Computed values

At the r2SCAN with HSE06 band edges level, v$_{\mathrm{Pb}}$ in As2 O6 Pb1 (P-31m, No. 162) shows a unpaired electrons (charge -1) of 1 and a unpaired electrons (charge -2) of 0.00.